Simulation summary

Calculations on an O atom (bonded to 2 In and 1 Ga; 2.58 Å from the defect) at an O vacancy (charge +2; the missing O was bonded to 2 In and 2 Ga; nearest metals In at 2.2 Å, Ga at 2.4 Å, In at 2.5 Å, Ga at 2.6 Å and Ga at 3.4 Å) in indium gallium oxide (amorphous, 3 In per 1 Ga) with DFT-r2SCAN (remark: not checked against measurements; a learned potential made the glass; includes a lasting rearrangement of the glass; without the cell's charged background, about 0.2 eV higher per unit of positive charge; with the core hole its sign may differ) yield an initial-state contribution to the O 1s binding energy shift from the average over O atoms in the defect-free film of 0.23 eV and an initial-state oxygen 1s core-electron binding energy minus that of the same atom without the defect of 0.40 eV.

With r²SCAN+rVV10//rev-vdW-DF2, we obtain for the reaction H2* → 2 H* on Al-terminated θ-CuAl2(001) precovered with 9.6 Cl per nm² (periodic surface cell of 1.46 square nanometres) (remark: the same calculation in rev-vdW-DF2 missed its lab check on clean surfaces' barriers; the layer has a lower arrangement that the search missed; the saddle has no imaginary mode on a rigid slab; the surface itself rearranges; may include a further rebuilding of the surface; DFT didn't follow the whole path; it binds differently on the clean surface) a coverage-induced shift of the transition-state energy from its clean-surface value, both relative to the gas phase of 0.51 eV.

Calculations on the aqueous cleavage of the Si-Si bond of SiH2(OH)-SiH2SiH3 (a cluster model of silicon) by OH⁻ (3 further explicit waters, etchant at 1 mol/L, associative path) with PBE0-D3(BJ)/SMD//B3LYP-D4 (remark: this method missed its lab check) yield a Gibbs free energy of the reactant complex relative to the separated reactants at 25 °C of -16.6 kJ mol⁻¹, a Gibbs free energy change at 25 °C from the separated reactants to transition state 1 (Si-O bond-forming step) of 36.0 kJ mol⁻¹, a ΔG of the first intermediate (adduct) vs. separated reactants at 25 °C of 16.5 kJ mol⁻¹, a G_rel of intermediate 2 after bond scission and attachment of a new group to the center (25 °C, reference: separated reactants) of -16.1 kJ mol⁻¹, a TS3 free energy referenced to the free reactants (H transfer, 25 °C) of -9.8 kJ mol⁻¹ and a product-complex free energy at 25 °C, referenced to the free reactants of -85.2 kJ mol⁻¹.

With r²SCAN+rVV10, we obtain for the reaction N-H* + MoO2Cl2 → N-MoO2Cl* + HCl at a full inhibitor layer of phenol (bound by phenol → C6H5O* + H*; 1.7 per nm²), less one molecule per cell, on amorphous Si3N4 with 4.3 NH2 and 4.3 NH per nm² (1.16 nm² cell) (remark: one patch of a glass that a learned potential made; the slab has a lower form) a TS bond length of the reacting Mo–N pair of 2.15 Å, a TS bond length of the reacting N–H pair of 1.06 Å, a TS bond length of the reacting Mo–Cl pair of 3.19 Å and a TS bond length of the reacting H–Cl pair of 1.99 Å.

With harmonic transition-state theory on optB88-vdW//rev-vdW-DF2, we obtain for Pt(CH2)* → Pt* + CH2* on the Si-terminated PtSi(011) surface (b < a < c) (remark: the same calculation in rev-vdW-DF2 missed its lab check on barriers; the saddle has no imaginary mode on a rigid slab) a log10(k_1/s⁻¹), forward step, T = 200 °C of 7.3, a log10(k_1/s⁻¹), forward step, T = 300 °C of 8.2, a log10(k_1/s⁻¹), forward step, T = 400 °C of 8.8 and a log10 of the reverse rate constant in s⁻¹ at 300 °C, per site at unit coverages of 11.0.

Calculations on the reaction Et2S2 → C2H5S* + C2H5S* (Et2S2 = diethyl disulfide) on clean Mo(110) (1.12 nm² periodic slab, gas held at 10 Pa) with transition-state theory on rev-vdW-DF2//r²SCAN+rVV10 (remark: this method missed its lab check on sticking probabilities; an upper limit; no saddle was found) yield a log10(net TOF / s⁻¹) at 150 °C, without competing reactions of 4.4, a log10(net TOF / s⁻¹) at 250 °C, without competing reactions of 4.3, a log10(net TOF / s⁻¹) at 350 °C, without competing reactions of 4.3 and a log10(net TOF / s⁻¹) at 450 °C, without competing reactions of 4.2.

Calculations on LiSr2Ge3 (space group Fddd) (crystal structure from r²SCAN, cell edges a, b, c in order of increasing length) with HSE06 + Boltzmann transport with a constant mean free path (remark: not checked against measurements; its Fermi surface is small, so slight doping could change this greatly) yield a transverse orbital magnetoresistance Δρ/ρ at Bλ = 100 T nm (averaged over three axes) of 3.3 %, a transverse orbital magnetoresistance Δρ/ρ at Bλ = 1000 T nm (averaged over three axes) of 130 %, a longitudinal orbital magnetoresistance Δρ/ρ at Bℓ = 100 T nm, averaged over three axes of 1.3 % and a longitudinal orbital magnetoresistance Δρ/ρ at Bℓ = 1000 T nm, averaged over three axes of 16 %.

Calculations on N on O's site in amorphous InGaZnO4 (cooled at 3 K/ps) (at an O site originally bonded to Ga at 1.84 Å, In at 2.06 Å, In at 2.12 Å, Fermi level at the conduction band minimum, against ½N2 and ½O2) with DD-PBE0 (remark: a learned potential made the glass; not checked against measurements, and a related check on crystals missed; one site in one model) yield a formation energy in charge state +1 of 6.16 eV and a formation energy in charge state -1 of 3.30 eV.

Calculations on a Si dangling bond (backed by three Si, a model of the Pb1 centre) near the interface of Si4O5N2 on Si(001) (1.0 Å into the Si from interface 2, total charge 0, reaction: Si-H + H2O → Si-OH + H2) with RPBE (remark: one path at one site in one model; the bonds that change differ from those named; not checked against measurements) yield an IS energy vs. isolated neutral passivated site + H2O(g) of 0.48 eV and a TS energy vs. isolated neutral passivated site + H2O(g) of 2.52 eV.

Calculations on a free pair of neutral boron and cesium atoms (energetically most favorable electronic state identified) with scalar-relativistic r²SCAN yield an energy of the HOMO with the atoms 0.2 Å apart of -2.31 eV, an energy of the HOMO with the atoms 0.25 Å apart of -2.99 eV, an energy of the HOMO with the atoms 0.3 Å apart of -2.38 eV, an energy of the HOMO with the atoms 0.35 Å apart of -2.86 eV, an energy of the HOMO with the atoms 0.4 Å apart of -2.20 eV and an energy of the HOMO with the atoms 0.5 Å apart of -2.89 eV.

Calculations on one NO molecule in hybrid organosilica glass (SiCOH) with CH2 substituted for one in four bridging oxygens (simulation cell Si32C16O48H32) with r²SCAN+rVV10 (remark: not checked against measurements; the glass is a bond-switching model; the search can miss sites where the gas takes an electron or reacts; in some cells a lower site may be missing) yield a solution energy at the most stable site (relative to the free gas, negative if bound, median of 5 cells) of -0.32 eV and a ΔE_sol with ZPE (most stable site, relative to the free gas, < 0 if bound, median of 5 cells) of -0.29 eV.

With r²SCAN+rVV10, we obtain for pseudomorphic Fe on bare MgO(100) an in-plane biaxial strain relative to the film's own bulk bcc (100) (positive = tensile) of 3.9 %.

With PBEsol ΔSCF on r²SCAN geometries, we obtain for As on N's site next to interstitial Ga in wurtzite GaN (space group P63mc) (charge +1, atom: N with 4 Ga at 1.97 Å, 2.8 Å from the defect) (remark: such values missed their lab check) a N 1s core-level shift (CLS) referenced to the ideal bulk crystal of 0.44 eV.

With r²SCAN-D4/SMD//B3LYP-D4 with no outer waters and a literature proton hydration energy, we obtain for the formation of [VO3(OH)]²⁻(aq) and H⁺(aq) from [VO2(OH)2]⁻(aq) (remark: the same calculation in ωB97M-V/SMD missed its lab check; the method's mean absolute error on like measurements is 4.0 log units) an acidity constant pK_a at 25 °C of 15.2.

Calculations on V3CAs (space group Cmcm) (structure optimized with r2SCAN, axes chosen so that b > c > a) with DFT-r2SCAN yield a Sharvin conductance per unit area through the (001) plane of 0.612 ×10¹⁵ S/m², a Sharvin conductance per unit area through the (100) plane of 0.631 ×10¹⁵ S/m², a Sharvin conductance per unit area through the (010) plane of 0.463 ×10¹⁵ S/m², a Sharvin conductance per unit area through the (110) plane of 0.619 ×10¹⁵ S/m², a Sharvin conductance per unit area through the (101) plane of 0.659 ×10¹⁵ S/m² and a Sharvin conductance per unit area through the (011) plane of 0.600 ×10¹⁵ S/m².

Calculations on polar Pca2₁ Hf0.5Zr0.5O2 containing Gd on 6.25% of cation sites together with compensating O-site vacancies on 1.56% of O sites (ε_biax = -2%, (111) film, one Hf15Zr15Gd2O63 SQS, monodomain, axes: 1 long, 3 along P (P = 0 in fluorite)) with DFT (LDA) (remark: not checked against measurements) yield an elastic stiffness constant C11 of 424 GPa, an elastic stiffness constant C22 of 399 GPa, an elastic stiffness constant C33 of 378 GPa, an elastic stiffness constant C23 of 141 GPa, an elastic stiffness constant C13 of 156 GPa and an elastic stiffness constant C12 of 191 GPa.

Calculations on the band of the antisymmetric C-H stretch of CH3 bonded to Si (2 modes per cell) at the reacting site after the step O-H* + SiMe2(NMe2)2 → O-SiMe(NMe2)2* + CH4 on α-cristobalite SiO2(101) with 4.9 single silanols per nm² (1.6 nm² cell) with DFT-PBEsol (remark: such values missed their lab check in r2SCAN+rVV10; the product may have lower forms) yield a harmonic vibrational frequency (intensity-weighted average) of 3035 cm⁻¹.

With r²SCAN+rVV10, we obtain for 5-atom gold cluster on the (111) surface of rhodium (before reaction with the surface) (remark: this method missed its lab check; a larger cell may hold a lower, longer shape; the slab's magnetism may be an artefact) an energy of the heaped or upright form less the flat-lying form of 0.63 eV.

With DFT-r2SCAN, we obtain for a Zn atom (bonded to 4 O at 1.97 to 2.06 Å) in amorphous InGaZnO_x (In/Ga/Zn molar ratio 1/3/6) (pristine, quenched model 1) (remark: such values missed their lab check; a learned potential made the glass) a C_Q (e²qQ/h) of ⁶⁷Zn of 22.4 MHz and a η_Q of 0.19.

Calculations on the gas-phase reaction CH3N(CH3)CH2CHNCH3 → CH3NCHCH2 + N(CH3)2 with ωB97M-V//PBE0-D3(BJ) (remark: not checked against measurements) yield a reaction enthalpy at 298 K of 278.5 kJ mol⁻¹.

With DFT-HSE06, we obtain for a C vacancy near the interface of SiO2 on 4H-SiC(11-20) (site coordinated to 4 Si in the 4H-SiC layer, at a distance of 3.8 Å from interface 1) (remark: one site in one model) a total spin magnetic moment (q = -2) of 0.00 μB and a minimum Si–Si distance across the vacancy (q = -2) of 2.43 Å.

With HSE06-D3(BJ)//r²SCAN+rVV10, we obtain for the reaction Hf* + THF(g) → Hf(THF)* at a top Hf atom (originally bonded to 6 F) on HfF4(100) (in-plane supercell area: 1.52 nm2) (remark: not checked against measurements) a reaction energy ΔE for taking up the ligand of -1.60 eV.

Calculations on the reaction Hf(NMe2)4 → C8H23HfN4* + H* (by C-H scission; Hf(NMe2)4 = tetrakis(dimethylamido)hafnium) at a full inhibitor layer of butanethiol (bound by BuSH → C4H9* + S* + ½ H2; 2.7 per nm²) on bare W(110) (1.48 nm² cell) with r²SCAN+rVV10 yield a partial charge of the reacting W atom at the transition state from Bader analysis of 0.30 e, a partial charge of the reacting C atom at the transition state from Bader analysis of 0.53 e and a partial charge of the reacting H atom at the transition state from Bader analysis of -0.27 e.

With ωB97M-V//r²SCAN+rVV10, we obtain for MoCl5 adsorbate on a fluorinated α-Al2O3(0001) slab, 15.3 bridging F atoms/nm² (non-dissociative adsorption, θ = 0.73 nm⁻²) (remark: not checked against measurements) an E_ad (negative values indicate attraction to the surface) of -0.50 eV.